Simulation summary

Q: What does HSE06 give for tetragonal TlInCd2F4Cl2 [I4mm, no. 107] (remark: doubtful: it includes the strain energy of another functional's geometry)?
A: The energy of mixing from TlCdF2Cl and InCdF2Cl in the P4mm structure is 3.844 meV/atom.